Computed values

The neutral Se_{Cl} defect in a sheet of AsSeCl (36-atom host supercell) was studied in GGA-PBEsol, where its out-of-plane distance between the outermost atoms equals 3.213 angstrom, its average outward movement of the atoms coordinating the defect site equals -0.104 angstrom and its maximum atomic displacement in the host lattice equals 0.128 angstrom.
The Si_{Ga} defect (site 1 of 3) in a sheet of InGa3Se4 (with 8.33% silicon) was studied in r2SCAN meta-GGA, where its out-of-plane distance between the outermost atoms equals 5.064 angstrom, its average of the 4 shortest interatomic distances from the doping site equals 2.433 angstrom and its ΔA_atom/A_atom equals 0.982 %.
Within r2SCAN meta-GGA, a neutral Se vacancy (site 4 of 4) in a sheet of Hf3TaSe8 (36-atom cell) is found to have an out-of-plane distance between the outermost atoms of 3.573 angstrom, an average outward movement of the atoms coordinating the defect site of 0.386 angstrom and a maximum atomic displacement in the host lattice of 0.419 angstrom.
Within HSE06+D3, a sheet of VTe2H (R3m) (1 layer) is found to have an out-of-plane distance between the outermost atoms of 3.674 angstrom and a lattice parameter along the a axis of 3.400 angstrom.
A neutral Hg vacancy in a sheet of HgSe (32-atom cell) was studied in r2SCAN meta-GGA, where its out-of-plane distance between the outermost atoms equals 3.882 angstrom, its average outward movement of the atoms coordinating the defect site equals -0.645 angstrom and its maximum atomic displacement in the host lattice equals 1.409 angstrom.
The neutral V_{Hf} defect (next to 3 S and 3 Se) in a sheet of Hf2S3Se (36-atom host supercell) was studied in r2SCAN meta-GGA, where its out-of-plane distance between the outermost atoms equals 3.409 angstrom, its average outward movement of the atoms coordinating the defect site equals 0.170 angstrom and its maximum atomic displacement in the host lattice equals 0.938 angstrom.
A sheet of ZrTi2SnSe8 (C2/m) (2 layers) was studied in r2SCAN+D3(BJ), where its out-of-plane distance between the outermost atoms equals 9.299 angstrom.
The neutral Rh_{Mn} defect in a sheet of RhMn3Te8 (36-atom host supercell) was studied in GGA-PBEsol, where its out-of-plane distance between the outermost atoms equals 3.425 angstrom, its average outward movement of the atoms coordinating the defect site equals 0.016 angstrom and its maximum atomic displacement in the host lattice equals 0.243 angstrom.
Within r2SCAN meta-GGA, the neutral V_{C} defect in a sheet of tantalum carbosulfide (35-atom host supercell) is found to have an out-of-plane distance between the outermost atoms of 5.570 angstrom, an average outward movement of the atoms coordinating the defect site of 0.038 angstrom and a maximum atomic displacement in the host lattice of 0.043 angstrom.
Within r2SCAN+D3(BJ), the neutral V_{Pt} defect (next to 5 Se and 1 Te) in a sheet of Pt2Se3Te (24-atom host supercell) is found to have an out-of-plane distance between the outermost atoms of 8.227 angstrom.
The neutral V_{S} defect (site 2 of 3) in a sheet of diantimony trisulfide (30-atom host supercell) was studied in GGA-PBEsol, where its out-of-plane distance between the outermost atoms equals 3.025 angstrom, its average outward movement of the atoms coordinating the defect site equals -0.139 angstrom and its maximum atomic displacement in the host lattice equals 0.560 angstrom.
The neutral Te_{In} defect in a sheet of InSb2Te4 (28-atom host supercell) was studied in r2SCAN meta-GGA, where its out-of-plane distance between the outermost atoms equals 11.34 angstrom, its average outward movement of the atoms coordinating the defect site equals 0.064 angstrom and its maximum atomic displacement in the host lattice equals 0.329 angstrom.
A neutral O vacancy (site 1 of 3) in a sheet of As2O3 (20-atom cell) was studied in HSE06 hybrid DFT, where its out-of-plane distance between the outermost atoms equals 2.185 angstrom, its average outward movement of the atoms coordinating the defect site equals -0.298 angstrom and its maximum atomic displacement in the host lattice equals 1.677 angstrom.
A neutral H vacancy in a sheet of LaHI2 (64-atom cell) was studied in HSE06 hybrid DFT, where its out-of-plane distance between the outermost atoms equals 4.372 angstrom, its average outward movement of the atoms coordinating the defect site equals 0.073 angstrom and its maximum atomic displacement in the host lattice equals 0.073 angstrom.
Within r2SCAN meta-GGA, the neutral Te_{Bi} defect in a sheet of SiBiTe3 (30-atom host supercell) is found to have an out-of-plane distance between the outermost atoms of 3.994 angstrom, an average outward movement of the atoms coordinating the defect site of -0.017 angstrom and a maximum atomic displacement in the host lattice of 0.031 angstrom.
Within HSE06 hybrid DFT, S substituting for Se (site 1 of 3) in a sheet of W2Se3Te (16.7% S) is found to have an out-of-plane distance between the outermost atoms of 3.727 angstrom, an average of the 3 shortest interatomic distances from the doping site of 2.386 angstrom and a ΔA_atom/A_atom of -0.491 %.